| Crystal | Space group | Case | Theory | Remark | Result |
|---|---|---|---|---|---|
| O_i in amorphous InGaZnO4 | - | site hosting a peroxo group at net defect charge 0, with Ga–O (1.84 Å) and In–O (2.18 Å) bonds to one atom and two Zn–O bonds (1.98, 2.02 Å) to the other | HSE06 (relaxed in HSE06) | a learned potential made the glass; not checked against measurements, and a related check on crystals missed; the RPA puts such levels lower in energy; one site in one model | charge-state transition level (0/2-) under the CBM 1.02 eV |
| intermetallic PdAl | P2_13, No. 198 | vacant aluminum site | r²SCAN | this method missed its lab check on diffusion in compounds | migration energy 1.02 eV; diffusion activation energy Q, E_f + Em, stoichiometric composition at 300 °C 2.81 eV |
| beta-Si3N4 | - | yttrium dopant on a silicon site, 1×10²⁰ cm⁻³ of defects in the -1 charge state, neglecting phonon-carrier scattering | PBEsol (partly with r²SCAN force constants) + T-matrix and Boltzmann transport | the same calculation in r2SCAN missed its lab check on dopants that give free carriers; the defect's scattering is probably a little low; this method makes the pure crystal's conductivity far too high | mean defect-induced phonon scattering rate at 2 THz 15 ns⁻¹; mean defect-induced phonon scattering rate at 3 THz 320 ns⁻¹; mean defect-induced phonon scattering rate at 4 THz 440 ns⁻¹; mean defect-induced phonon scattering rate at 6 THz 210 ns⁻¹; mean defect-induced phonon scattering rate at 8 THz 190 ns⁻¹; mean defect-induced phonon scattering rate at 12 THz 140 ns⁻¹ |
| Cu | Fm-3m | Ti-B pair (Ti on Cu's site and interstitial B), 108-site supercell | PBEsol on rescaled r²SCAN geometries | not checked against measurements; the lone B has another site of nearly the same energy; only an order of magnitude, with no vibrational entropy | log₁₀ K_pair at 100 °C (dilute-limit equilibrium ratio of pair concentration to the product of isolated-solute concentrations, all per host atom) 4.2; log₁₀ K_pair at 400 °C (dilute-limit equilibrium ratio of pair concentration to the product of isolated-solute concentrations, all per host atom) 2.7 |